WC-type MoP, substitutional F on the P site, 5.56% F-doped by r²SCAN → near-Fermi-level density of states (DOS, window half-width ≈ 0.4 eV) 0.448 states/eV per atom
CaAuInGa in C2/m, (110) slab, film 8.2 angstroms in thickness by PBEsol (remark: doubtful) → near-Fermi-level density of states (DOS, window half-width ≈ 0.2 eV) 0.458 states/eV per atom
YGaAl6N8 in P-42m, neutral Ga-on-Al antisite (site 1 of 3), 32-atom cell by HSE06 → theoretical maximum gap around the Fermi energy 3.982 eV, theoretical E_gap (HOMO-LUMO) 3.982 eV
InGa2Te3 in Cm, sheet, N = 2 layers by r2SCAN+rVV10 → ionization potential 5.16 eV
AuNiSb in F-43m, (110) slab, film 8.5 angstroms in thickness by HISS+SOC (remark: doubtful: it includes the strain energy of another functional's geometry) → surface formation energy 0.97 J/m²
GeSi11 in R3, In substituting for Ge, 1 in 4 by PBEsol (remark: doubtful) → energy of substitution 1.16 eV
CuSbSe in P213, substitutional Mn on the Sb site, 1 of 8 replaced by r²SCAN → energy of substitution -0.31 eV
Ru4RhNi in P3m1, (11-20) slab, film 5.3 angstroms in thickness by r2SCAN+rVV10 (remark: doubtful) → spin polarization near EF 1.07 %, maximum local spin moment 1.390 μB
MnFe2Ni in P-6m2, (11-20) slab, film 4.9 angstroms in thickness by PBEsol → surface formation energy 3.19 J/m²
In4Ga2AsSb5 in P3m1, substitutional Sn on the In site (site 2 of 4), 1 of 12 replaced by LDA (remark: doubtful) → energy of substitution 0.55 eV
V2NiRu7Si6 in Fmm2 by PBEsol → near-Fermi-level density of states (DOS, window half-width ≈ 0.4 eV) 0.567 states/eV per atom, mixing enthalpy with respect to P4/mmm VRu4Si3 and P4/mmm VNi4Si3 18.62 meV per atom
La4PtZn3 in P4/mmm, neutral Pt vacancy defect, relative to the pure elements, supercell of 32 atoms by r²SCAN → ΔEf 2.38 eV